DFT results

GeSSe (P3m1, no. 156), under biaxial strain of -0.8% in the (0001) plane
functional: RPBE+D3
average volume per atom: 21.8 Å³/atom

TiGeSi (C2/c), +2% uniaxial strain along [001]
functional: MACE-MPA-0 (machine-learned potential)
average volume per atom: 15.2 Å³/atom

HfBa2Te4 (I4/mmm, no. 139)
functional: DFT-PBEsol
average volume per atom: 37.1 Å³/atom

VTaCN (Pmm2, no. 25), pressure: 4 GPa
functional: DFT-PBE
average volume per atom: 10.0 Å³/atom